First-principles data

According to LAK, Sr$_{2}$TiRuO$_{6}$ (space group I4/m) (+0.8% biaxial strain parallel to (001)) has a net spin moment of 0.20 Bohr magnetons per atom.
At the PET-OMat-S (machine-learned potential) level, Cu2NF (space group P-4m2) (at 10 GPa) shows an average volume per atom of 10.9 Å³ per atom.
According to DFT (PBE), ZrTaC$_{2}$ (space group P4/mmm) (-1.6% biaxial strain parallel to (001)) has a density of states within about 0.2 eV of the Fermi energy of 0.281 states/eV per atom, an average band velocity magnitude at E$_{F}$ of 7.529 10⁵ m/s, an energy relative to the unstrained structure of 13.78 meV atom⁻¹ and a mean in-plane stress σ$_{∥}$ (positive = tensile) of -11.35 GPa.
At the DFT-LDA level, InAl$_{2}$NP$_{2}$ (space group I$\bar{4}$m2) shows a lowest zone-center optical phonon frequency (negative if imaginary) of 81.91 cm-1.
According to rev-vdW-DF2, Ta$_{2}$W$_{2}$SSe$_{7}$ (space group P3m1) has a density of states within about 0.4 eV of the Fermi energy of 0.356 states/eV per atom.
According to DFT (PBEsol), RbScH$_{4}$ (space group I$\bar{4}$m2) has a directionally averaged hole effective mass (harmonic mean) of 0.735 m_e.
At the DFT (PBEsol) level, BaSrTi$_{2}$O$_{6}$ (space group Fm$\bar{3}$m) (-3% biaxial strain parallel to (111)) shows a m$_{e}$* of 0.51 m_e.
At the DFT (PBEsol) level, hexagonal InGaO3 (space group P63/mmc) shows a heat of formation of -1.83 eV atom⁻¹.
At the PET-OMat-S (machine-learned potential) level, WRu$_{4}$Ir (space group Amm2) (uniaxial [100] strain of -3.6%, laterally clamped) shows an energy relative to the unstrained structure of 36.32 meV atom⁻¹ and a uniaxial normal stress (compression negative) of -23.72 GPa.
At the DFT (PBE) level, CrVS$_{4}$ (space group Cmmm) (keeping the CrMnS$_{4}$ lattice) shows a net spin moment of 0.51 Bohr magnetons per atom.
According to PET-OMAD-S (machine-learned potential), zinc-blende SiGe (space group F-43m) (-1.5% biaxial strain in the (001) plane) has an average volume per atom of 20.8 Å³ per atom.
According to GW (G₀W₀@PBE), GeTiO$_{3}$ (space group P4mm) has a computed bandgap energy of 3.04 eV.
According to DFT (PBE), a sheet of InTe has an electron affinity χ of 4.05 eV.
According to PET-OMat-S (machine-learned potential), YbSi (space group Cmcm) (+3% biaxial strain parallel to (100)) has an average volume per atom of 21.3 Å³ per atom.
According to optB88-vdW, GaAl2PAs2 (space group P3m1) has an average volume per atom of 22.6 Å³ per atom.
According to PW91, Hf3VAlSi3 (space group Pm, #6) has a density of states within about 0.2 eV of the Fermi energy of 0.334 states/eV per atom.